Calculated properties

At the rev-vdW-DF2 level, an ordered monolayer of the phosphonic acid C12H27O3P (R-PO(OH)2 → RPO3H* + ½ H2, R = dodecyl) on bare Al(111) (3.63 molecules per nm², 1 per cell) (remark: not checked against measurements; a thicker slab binds a little more weakly) shows a reaction energy per molecule (from the uncoated surface and the gas, negative if favourable) of -3.45 eV and a reaction energy per area (from the uncoated surface and the gas, negative if favourable) of -12.5 eV/nm².